DFT results

Compound & Space group & System & Theory & Average DOS within approximately ±0.4 eV of the Fermi level [states/eV per atom] \\
\hline
TiRuIrSn & I-4m2 & neutral antisite Ru on the Sn sublattice (Ru_Sn), supercell of 32 atoms & r2SCAN-L & 0.388 \\
Ca2ScPd3As4 & P-4m2 & substitutional Zr impurity at the Sc site (Zr_Sc), 1 out of 4 & GGA-PBEsol & 0.364 \\